Calculated properties

formula & space group & theory & energy of formation [eV/atom] \\
\hline
tetragonal Fe$_4$CoIr$_3$ & P4/mmm, No. 123 & DFT-r2SCAN & -0.2 \\
triclinic K$_4$MgTe$_3$O$_{12}$ & P1, No. 1 & DFT-r2SCAN & -1.6 \\
rhombohedral RbLuMg$_3$Se$_5$ & R3m, No. 160 & r2SCAN+rVV10 & -1.6 \\
tetragonal SrCaSeS & P4mm, No. 99 & vdW-DF-cx & -2.2 \\